{"compound": "trigonal As4 Se7 Sn1", "space_group": "P3̄m1", "method": "optB88-vdW", "volume per atom [Å³ per atom]": 25}